First-principles data

When a complex of substitutional Cd on the Ga site and substitutional Zn on the Ga site in Ga1 N1 (charge -1, spin 1/2, about C1 symmetry, nucleus: Ga with 4 N at 1.92 to 1.96 Å, 3.54 Å from the atom with the most spin) is calculated with r2SCAN on HSE06 geometries, the ⁶⁹Ga quadrupole coupling constant is -8.98 MHz and the Voronoi atomic spin population ρ is -0.002 electrons.